{"formula": "SrPt3Ga4", "sg": "P4/mmm", "xc": "HSE06 hybrid DFT", "C33 [GPa]": 135.6, "C44 [GPa]": 22.05, "Poisson's ratio (Voigt–Reuss–Hill average)": 0.416, "polycrystalline longitudinal sound velocity [km/s]": 3.448, "aggregate shear-wave velocity V_S [km/s]": 1.310, "θ_D from the mean sound velocity [K]": 165.2}
{"formula": "SrMg5N2Sb2", "sg": "I4/mmm", "xc": "DFT (PBEsol)", "G_Hill [GPa]": 56.70, "isotropic Young's modulus in the Voigt–Reuss–Hill (VRH) scheme [GPa]": 135.9, "highest Γ-point phonon frequency of the simulation cell [cm⁻¹]": 479.7, "Poisson's ratio (Voigt–Reuss–Hill average)": 0.198, "polycrystalline longitudinal sound velocity [km/s]": 5.856, "aggregate shear-wave velocity V_S [km/s]": 3.592}